With DFT (LDA), we obtain for Nb3V3Sn2 in No. 155 (+1.6% isotropic strain within the (0001) plane) a volume of 16.4 A^3/atom.